Computed values

formula	symmetry	case	theory	remark	formation energy [eV]
Sr3PdSn3Bi2	P31m	neutral Sr vacancy, 27-atom cell, from the pure elements	HSE06 hybrid DFT	doubtful: it includes the strain energy of another functional's geometry	2.5
tetragonal intermetallic Ir8Co	I4/mmm, #139	point defect Va_Ir^{0} (next to 1 Co and 11 Ir), supercell of 27 atoms, under iridium-rich conditions	DFT (PBEsol)	-	2.2
trigonal ordered Sn0.4375Ge0.4375Si0.125	P3m1, #156	point defect Va_Ge^{0} (site 7 of 7), supercell size: 48 atoms, reference: pure elements	MACE-MPA-0 (machine-learned potential)	-	1.0
monoclinic YSc2Ga3N6 (yttrium scandium gallium nitride)	C2/m, #12	point defect Va_N^{0} (site 1 of 2), supercell size: 36 atoms, reference: pure elements	DFT (PBEsol)	-	3.2
monoclinic intermetallic Ti4MoAl3	Cm, #8	point defect Mo_Al^{0} (next to 4 Al, 2 Mo and 6 Ti), supercell size: 32 atoms, reference: pure elements	r²SCAN+D3(BJ)-ATM	-	1.0
rhombohedral CaLaAsSe	R3m, #160	point defect La_Ca^{0}, supercell size: 28 atoms, reference: pure elements	DFT (PBEsol)	-	-0.5
orthorhombic ordered Sc0.4In0.2Al0.4N	Imm2, #44	point defect In_Al^{0} (site 1 of 2), supercell size: 50 atoms, reference: pure elements	HSE06 hybrid DFT	-	3.3
monoclinic Ge7Si5	Pm, #6	point defect Ge_Si^{0} (site 1 of 5), supercell of 24 atoms, under germanium-rich conditions	MS0	doubtful: it includes the strain energy of another functional's geometry	0.0
tetragonal intermetallic Pd9CuIn2	P4/mmm, #123	point defect Va_Pd^{0} (site 1 of 4), supercell size: 24 atoms, reference: pure elements	DFT (PBEsol)	-	1.3
monoclinic TiGeO4	Cm, #8	point defect Va_O^{0} (site 1 of 8), supercell size: 36 atoms, reference: pure elements	r²SCAN+rVV10	-	4.6
tetragonal Y2FeZnC (yttrium iron zinc carbide)	P4/mmm, #123	point defect Y_Zn^{0}, supercell size: 30 atoms, reference: pure elements	r2SCAN meta-GGA	doubtful: the cells may be in different spin or electronic states, so their differences needn't come from the stated change	2.0
monoclinic PbCd2Se3 (lead cadmium selenide)	C2/c, #15	point defect Va_Se^{0} (site 2 of 2), supercell size: 36 atoms, reference: pure elements	optPBE-vdW	doubtful: it includes the strain energy of another functional's geometry	1.9